{"compound": "Ac2CdMnO6", "space_group": "C2/m", "method": "DFT-HSE06", "computed Eg [eV]": 3.28}